Computed values

LiCaH in P4/nmm, #129, (1 0 2) surface by r²SCAN -> surface formation energy 0.5 J m-2
Ti4Ni2As3 in Amm2, #38, (1 0 2) surface, spin-restricted by r²SCAN -> surface formation energy 1.6 J m-2
rock salt sodium hydride, (1 0 0) surface by r²SCAN -> surface formation energy 0.2 J m-2
ZrTa2C3 in Immm, (010) surface by r²SCAN -> surface formation energy 1.7 J m-2
Pb4SeS3 in R-3m, #166, (01-15) surface by r²SCAN (remark: perhaps lowered by a distortion) -> surface formation energy 0.3 J m-2
Sr2Rh in Fm-3m, #225, (1 1 0) surface by r²SCAN -> surface formation energy 0.6 J m-2
Heusler Co2ZnGe, (3 3 1) surface by r²SCAN -> surface formation energy 1.7 J m-2
Cu3Ni4ZrO12 in Im-3, (321) surface by r²SCAN -> surface formation energy 1.4 J m-2
Zr5Sb4 in P6_3/mcm, #193, (10-11) surface by r²SCAN -> surface formation energy 1.0 J m-2
TiVGaN in P6_3mc, #186, (10-13) surface by r²SCAN -> surface formation energy 2.1 J m-2
Ag3(SeO4)F in P-43m, (211) surface by r²SCAN -> surface formation energy 0.4 J m-2
Al2TeSe2 in Cc, #9, (1 1 -2) surface by r²SCAN -> surface formation energy 0.3 J m-2
ScMgIn in P-62m, #189, (20-21) surface by r²SCAN -> surface formation energy 1.1 J m-2
POClF2 in Pnma, #62, (1 1 1) surface by r2SCAN+rVV10 -> surface formation energy 0.1 J m-2
Zr3GeO8 in I-42m, #121, (0 0 1) surface by r²SCAN -> surface formation energy 1.3 J m-2
Ti2Mn3Ge in P6_3/mmc, #194, (11-22) surface by r²SCAN -> surface formation energy 1.8 J m-2